Computed values

| Crystal | Symmetry | Method | m<sub>e</sub>* [m0] |
|---|---|---|---|
| Ga2Te2S | Cc | DFT (PBE) | 0.18 |